C11H12ClNO4S (P-1, no. 2) by HSE06 hybrid DFT -> computed band gap 3.72 eV
TiNb4S8 (P63/mmc, no. 194) by HSE06 hybrid DFT -> computed band gap 0.00 eV